oxygen vacancy near the a-Al2O3/a-InGa3Zn2O8 interface, at a depth of 0.7 Å in amorphous Al2O3 from interface 1, 3-fold coordinated by Al; HSE (remark: one site in one model; one charge is only metastable; a lower structure may be missing; this method missed its lab check; includes rebonding); Franck–Condon (vertical) transition level from charge +1 to +2, above E_v of a-InGa3Zn2O8: 1.79 eV; relaxation energy after the vertical transition from charge +1 to +2: 2.77 eV; mass-weighted atomic displacement on charge capture or emission, ΔQ (+2/+1): 11.5 amu^½ Å